Formula & System & Method & Remark & Bader charge of Cl (ground state) [e] & Bader charge of Cl (with the core hole, counting its charge) [e] & Adsorbate's gain of Bader electrons with the core hole (which overstates the charge transfer) \\
\hline
hydroxylated m-HfO$_2$(-111) slab with 2.3 singly coordinated and 2.3 bridge-bonded OH groups per nm² of surface & Cl atom (bonded to Hf of the surface) of reacted PCl3 (split into Cl2P (on Hf and O) and Cl (on Hf)), adsorption density 0.76 nm⁻² & r2SCAN on r2SCAN+rVV10 geometries & other products may be lower & -0.70 & 0.05 & 0.23 \\